compound	symmetry	method	result
BaCo<sub>2</sub>F<sub>6</sub>	Pmmn	r2SCAN	largest atomic magnetic moment 2.57 μ_B; μ_0M_s 0.00 T
Ac<sub>2</sub>FeAlO<sub>6</sub>	P4/mbm	r2SCAN+U	largest atomic magnetic moment 3.91 μ_B; μ_0M_s 0.00 T; energy by which FM order is favored over the best competing order -196 meV per magnetic atom
Rb<sub>3</sub>Mo<sub>2</sub>Cl<sub>9</sub>	R3m	r2SCAN	largest atomic magnetic moment 1.70 μ_B; μ_0M_s 0.00 T; energy by which FM order is favored over the best competing order -412.7 meV per magnetic atom
V2O3F	Pc	r2SCAN+U	largest atomic magnetic moment 1.44 μ_B; μ_0M_s 0.57 T; energy by which FM order is favored over the best competing order 10 meV per magnetic atom